ε-InSe (P-6m2), +2% biaxial strain in the (0001) plane, other dimensions held | PBE+D3(BJ) | average nearest-neighbor distance ⟨d_NN⟩: 2.677 Å | minimum first-shell distance around In: 2.677 Å | maximum first-shell In–neighbour separation r_max: 2.797 Å
MgCoO2 (Pmn21) | PBEsol | D_calc: 4.136 g/cm^3 | average nearest-neighbor distance ⟨d_NN⟩: 1.953 Å | lattice parameter a: 3.242 Å | length of lattice vector b: 5.587 Å | lattice constant c: 5.110 Å | avg. NN distance at the Co site (4 neighbors): 1.955 Å
Y5GaN6 (P-6m2) | r2SCAN | volume per atom: 16.3 Å³/atom
rhombohedral Hf4S7Se (R3m, no. 160) | PBE | ΔH_f: -1.54 eV per atom
HfGeSi4N8 (Pm), +1.5% uniaxial strain along [010] | GFN1-xTB (tight binding) | volume per atom: 12.3 Å³/atom
monoclinic Ir3PdSiGe3 (Pm, no. 6) | PBE | ΔH_f: -0.39 eV per atom
orthorhombic V3Ti5Si8 (Cmmm, no. 65), +2% strain applied along the [001] axis | r2SCAN | volume per atom: 13.9 Å³/atom
LiCo3O6 (C2/m), +1% biaxial strain in the (001) plane | PBEsol | volume per atom: 9.8 Å³/atom
monoclinic SbAlP2 (Cm, no. 8) | PBEsol (remark: doubtful) | hole effective mass m_h* harmonically averaged over directions: 0.521 m₀
orthorhombic Al2In2AsSb3 (Pmm2, no. 25), -1.6% biaxial strain parallel to (100) | PBEsol | volume per atom: 29.5 Å³/atom
monoclinic InScN2 (C2/m, no. 12), +1% biaxial strain parallel to (001) | PET-MAD-S 1.6+D3(BJ) (machine-learned potential) | E(ε) − E(0): 2.697 meV/atom | mean biaxial stress (tension positive): 3.553 GPa
Sb2RuAlO6 (C2/m), at 3 GPa | PBEsol | density of electronic states g(E) within roughly 0.2 eV on either side of the Fermi level: 0.346 states/eV per atom | near-E_F spin polarization: -17.95 %